CdHg5S4Te2 (space group P3m1, trigonal), uniaxial strain ∥ [11-20]: +1% by HSE06 → calculated band gap 0.0 eV
NbRuAl (space group Cmcm), on the lattice of ZrRuAl by HSE06 → calculated band gap 0.0 eV
BeZnSnSiAs4 (space group I-4) by HSE06 → calculated band gap 1.3 eV
IrMnSnTi (space group F-43m, cubic) by HSE12 → calculated band gap 1.6 eV
Si4C3Ge (space group Pmm2), at 12 GPa by r²SCAN → calculated band gap 0.0 eV
ordered Cs0.5Li2.5Bi (space group P3m1, trigonal) by B1WC → calculated band gap 0.6 eV
Ba2CdO6Se (space group Fm-3m, cubic) by TM → calculated band gap 0.2 eV
CdLiRbSe2 (space group I-4m2, tetragonal), cell parameters taken from RbLiCdS2 by M11-L → calculated band gap 2.6 eV